According to MACE-MPA-0 (machine-learned potential), Ni6PtFe in P4/mmm (remark: without LO-TO splitting) has a highest zone-center phonon frequency of 249 cm⁻¹.